Q: What does r2SCAN meta-GGA give for Sr2TaNb4CO8 (#74) (close pair)?
A: The minimum distance between the two carbon atoms is 2.921 Å.

Q: What does r2SCAN meta-GGA give for Sc4B7C (#65) (close pair)?
A: The minimum distance between the two carbon atoms is 2.393 Å.